Simulation summary

HfPd2 (space group I4/mmm), Y substituting for Hf, under +2.4% of biaxial strain in the (001) plane, 20% Y
functional: DFT (r2SCAN)
DOS within ~0.4 eV of E_F: 0.560 states/eV per atom

Sb2Te3 (antimony tritelluride) (space group Immm, #71), bismuth on the tellurium site (site 2 of 4), dopant: Bi, 8.33%
functional: DFT (PBEsol)
DOS within ~0.4 eV of E_F: 0.575 states/eV per atom

NbMoSe2Te2 (space group P-6m2, #187), tantalum on the molybdenum site, 1/4 substitution
functional: DFT (PBE)
remark: doubtful
DOS within ~0.4 eV of E_F: 0.584 states/eV per atom

Hf2S2SeTe (space group P3m1, #156), yttrium on the hafnium site (6-fold site), 1/8 substitution
functional: optB88-vdW
DOS within ~0.4 eV of E_F: 0.226 states/eV per atom

RuRhAl2 (space group P4/mmm, #123), gold on the rhodium site, dopant: Au, 12.5%
functional: DFT (PBE)
DOS within ~0.4 eV of E_F: 0.316 states/eV per atom

Hf2Ga (space group I4/mcm)
functional: DFT (r2SCAN)
DOS within ~0.4 eV of E_F: 0.832 states/eV per atom

rutile-type iridium dioxide
functional: PW91
DOS within ~0.4 eV of E_F: 0.469 states/eV per atom

InGaAsSb (space group P3m1, #156), silicon on the arsenic site, 1/9 substitution
functional: DFT (PBE)
DOS within ~0.4 eV of E_F: 0.111 states/eV per atom

ordered Hf0.5Ti0.5B2 (space group P6/mmm, #191), neutral titanium monovacancy, simulation box of 24 atoms
functional: DFT (r2SCAN)
DOS within ~0.4 eV of E_F: 0.159 states/eV per atom

TaAsBr, freestanding sheet
functional: DFT (PBE)
remark: doubtful
DOS within ~0.4 eV of E_F: 0.686 states/eV per atom

HfTa2C3 (space group Immm), B substituting for C (site 2 of 2), 6.67% B
functional: DFT (r2SCAN)
DOS within ~0.4 eV of E_F: 0.257 states/eV per atom

Ba2FeNbO6 (BFN) (space group P4/mmm, #123), neutral oxygen monovacancy (next to 1 Fe and 1 Nb), simulation box of 30 atoms
functional: DFT (PBEsol)
remark: not the ground state
DOS within ~0.4 eV of E_F: 0.245 states/eV per atom
spin polarization ratio near the Fermi energy: -55.89 %
net μ_spin per cell: 10.85 μ_B
largest local magnetic moment (spin contribution): 3.461 μ_B